DFT results

crystal, symmetry, method, result
Br6In2NaPu, "R3, No. 146", r2SCAN+rVV10, spontaneous magnetization 0.17 T
CeAsO3, P21/m, r2SCAN+U, spontaneous magnetization 0.17 T
K2PaSe6Y2, "C2/m, No. 12", r2SCAN+rVV10, spontaneous magnetization 0.034 T
Ba6As3Se, P21/c, r2SCAN+rVV10, spontaneous magnetization 0.027 T; spin polarization at the Fermi level 87 %
NbCoB, Pnma, r²SCAN, spontaneous magnetization 0.13 T; spin polarization at the Fermi level -12 %
CrFe2Ni6, Fmmm, r²SCAN, spontaneous magnetization 0.69 T; spin polarization at the Fermi level -64 %
Br15MnPa6, "Im-3m, No. 229", r2SCAN+U+rVV10, spontaneous magnetization 0.098 T; spin polarization at the Fermi level -89 %
CuFe3Ni2O24P6, "R3, No. 146", r2SCAN+U, spontaneous magnetization 0.41 T; spin polarization at the Fermi level 75 %
BaSbSc, "P4/nmm, No. 129", r2SCAN+rVV10, spontaneous magnetization 0.23 T; spin polarization at the Fermi level 64 %
C2Cs2NaO6, "R-3m, No. 166", r²SCAN, spontaneous magnetization 0.065 T; spin polarization at the Fermi level -100 %
AuCo4Nb, "F-43m, No. 216", r²SCAN, spontaneous magnetization 0.90 T; spin polarization at the Fermi level -73 %
CuO6RuSr, "C2, No. 5", r²SCAN, spontaneous magnetization 0.097 T
CuO5OsSr, "C2/c, No. 15", r²SCAN, spontaneous magnetization 0.11 T; spin polarization at the Fermi level 91 %
Ag2AuF8Hg, "P-1, No. 2", r²SCAN, spontaneous magnetization 0.066 T; spin polarization at the Fermi level -100 %
Al3AuTi2, "P6_3/mmc, No. 194", r²SCAN, spontaneous magnetization 0.19 T; spin polarization at the Fermi level -43 %
Mn15NiO32, "R-3m, No. 166", r2SCAN+U, spontaneous magnetization 1.00 T
KTc2O2F9, P2/c, r2SCAN+rVV10, spontaneous magnetization 0.12 T
CCo3Ta3, "Fd-3m, No. 227", r²SCAN, spontaneous magnetization 0.55 T; spin polarization at the Fermi level 0.0 %
MnO8PaSi2, "I-4m2, No. 119", r2SCAN+U, spontaneous magnetization 0.34 T; spin polarization at the Fermi level 52 %
Cs2LiPuI5, Cmc21, r2SCAN+U, spontaneous magnetization 0.17 T
Br8HgNpTl2, "P2/m, No. 10", r2SCAN+rVV10, spontaneous magnetization 0.080 T
CoFeKO8P2, "P2_1/c, No. 14", r2SCAN+U, spontaneous magnetization 0.14 T
ClF2Gd, "Cmcm, No. 63", r²SCAN, spontaneous magnetization 1.24 T
Cl6Cs2Pu, "P-3m1, No. 164", r2SCAN+U, spontaneous magnetization 0.16 T
La3Ni6PtRh2, "R-3m, No. 166", r²SCAN, spontaneous magnetization 0.14 T; spin polarization at the Fermi level -43 %
CoPdB, Fdd2, r²SCAN, spontaneous magnetization 0.22 T; spin polarization at the Fermi level -36 %
V4O5F7, P1, r2SCAN+U, spontaneous magnetization 0.18 T
GaRh2V, "I4/mmm, No. 139", r²SCAN, spontaneous magnetization 0.099 T; spin polarization at the Fermi level 9 %
bilayer perovskite O7Rh2Sr3, -, r²SCAN, spontaneous magnetization 0.15 T; spin polarization at the Fermi level -100 %
Au6Mg5Ti, "Immm, No. 71", r²SCAN, spontaneous magnetization 0.026 T; spin polarization at the Fermi level 7 %
Ag2Cl6CuZn, "P1, No. 1", r²SCAN, spontaneous magnetization 0.049 T
Au2Pd2Pt, "C2/m, No. 12", r²SCAN, spontaneous magnetization 0.067 T; spin polarization at the Fermi level -22 %